Computed values

At the r2SCAN+D3(BJ) level, Mo3S4Te4Ti in P3m1 (under uniaxial strain of -1% in the [11-20] direction) shows a lowest Γ-point phonon frequency excluding acoustic modes (imaginary reported as negative) of 15.90 cm⁻¹.
At the r²SCAN level, ordered Ge0.75Si0.25O2 in R-3 shows a lowest Γ-point phonon frequency excluding acoustic modes (imaginary reported as negative) of 192.5 cm⁻¹, an average lattice thermal conductivity at 300 K of 15.81 W m⁻¹ K⁻¹, a κL perpendicular to c at 300 K of 16.36 W m⁻¹ K⁻¹, a κL along the c axis at 300 K of 14.71 W m⁻¹ K⁻¹ and a direction-averaged lattice contribution to the thermal conductivity at 300 K with every element isotopically pure of 16.29 W m⁻¹ K⁻¹.
At the r²SCAN level, ordered In0.5Ga0.25Al0.25P in Cm shows a lowest Γ-point phonon frequency excluding acoustic modes (imaginary reported as negative) of 65.73 cm⁻¹, an average high-frequency dielectric constant of 8.942 and a directionally averaged long-wavelength refractive index of 2.990.
According to GGA-PBEsol, GeSiC2 in R3m (at 20 GPa) has a lowest Γ-point phonon frequency excluding acoustic modes (imaginary reported as negative) of 144.8 cm⁻¹.
At the PET-OMAD-S (machine-learned potential) level, MoSi2-type Ti2Pd in I4/mmm (-1.5% uniaxial strain along [100]) shows a lowest Γ-point phonon frequency excluding acoustic modes (imaginary reported as negative) of 156.7 cm⁻¹.
According to GGA-PBEsol, lithium hexafluorosilicate (Li2SiF6) in P-31m has a lowest Γ-point phonon frequency excluding acoustic modes (imaginary reported as negative) of 153.0 cm⁻¹, an average high-frequency dielectric constant of 2.072, a directionally averaged long-wavelength refractive index of 1.440 and a linear birefringence (e-ray index minus o-ray index) of 0.001.
According to r2SCAN+D3(BJ), LaFClI in R3m (+1.5% biaxial strain in the (0001) plane, other dimensions held) has a lowest Γ-point phonon frequency excluding acoustic modes (imaginary reported as negative) of 77.17 cm⁻¹.
According to r²SCAN, MgRhSb in F-43m has a lowest Γ-point phonon frequency excluding acoustic modes (imaginary reported as negative) of 167.3 cm⁻¹.
According to HISS, In3Rh2 in P-3m1 (under uniaxial strain of -2.4% in the [0001] direction) has a lowest Γ-point phonon frequency excluding acoustic modes (imaginary reported as negative) of 105.2 cm⁻¹.
At the SevenNet-0 (machine-learned potential) level, hcp Al in P63/mmc (-1.6% uniaxial strain along [0001]) shows a lowest Γ-point phonon frequency excluding acoustic modes (imaginary reported as negative) of 126.2 cm⁻¹.
At the GGA-PBEsol level, ScSi4TaZr4 in P4/m shows a lowest Γ-point phonon frequency excluding acoustic modes (imaginary reported as negative) of 116.2 cm⁻¹, an ab-plane electron-phonon resistivity at 300 K of 48.82 μΩ·cm, a phonon contribution to the c-axis resistivity at 300 K of 57.61 μΩ·cm, an electron-phonon coupling strength λ of 0.387 and an electron mean free path at 300 K of 3.620 nm.
At the r²SCAN level, AsGa6P2Sb3 in P3m1 shows a lowest Γ-point phonon frequency excluding acoustic modes (imaginary reported as negative) of 34.83 cm⁻¹, an average lattice thermal conductivity at 300 K of 17.42 W m⁻¹ K⁻¹, a κL perpendicular to c at 300 K of 20.50 W m⁻¹ K⁻¹ and a direction-averaged lattice contribution to the thermal conductivity at 300 K with every element isotopically pure of 17.76 W m⁻¹ K⁻¹.
At the GGA-PBEsol level, ordered CdSiP1.5Sb0.5 in C2 shows a lowest Γ-point phonon frequency excluding acoustic modes (imaginary reported as negative) of 52.66 cm⁻¹.
According to GGA-PBEsol, YAu3P in P4mm has a lowest Γ-point phonon frequency excluding acoustic modes (imaginary reported as negative) of 66.53 cm⁻¹.
At the MACE-MPA-0+D3(BJ) (machine-learned potential) level, Be2Mg2OTe3 in P-4m2 shows a lowest Γ-point phonon frequency excluding acoustic modes (imaginary reported as negative) of -328.9 cm⁻¹.
According to GGA-PBEsol, AgAuNa2Se2 in P-6m2 (at the lattice parameters of Na2AgAuTe2) has a lowest Γ-point phonon frequency excluding acoustic modes (imaginary reported as negative) of -61.82 cm⁻¹.